Simulation summary

When a free-standing (100) film of 6 cation layers cut from monoclinic (P21/c) HfO2 (with 1 × (O added as a peroxide) on each face per 27 Å² cell) is calculated with LDA on r²SCAN+rVV10 geometries (remark: not checked against measurements), the surface energy per unit area (mean of both faces, relative to the crystal and free O2 at 0 K) is 2.1 J/m2, the energy measured from the monoclinic (P21/c) bulk and a reservoir of free O2 at 0 K is 588.9 meV per cation, the chemisorption energy per O from O2 as a peroxo species on the bare film (negative when favoured) is 0.078 eV and the abs(E_vac(top face) − E_vac(bottom face)) is 0.86 eV.